Calculated properties

Cu2HgGeS2Se2 (C2, #5), I incorporated on the Se sublattice (I_Se), site fraction 1/8; HSE06; calculated maximum gap around the Fermi energy: 0.617 eV; calculated electronic gap between occupied and empty levels: 0.000 eV
LiCdInTeSe2 (P1, #1); PBEsol (remark: doubtful); total (electronic + ionic) dielectric constant: 10.5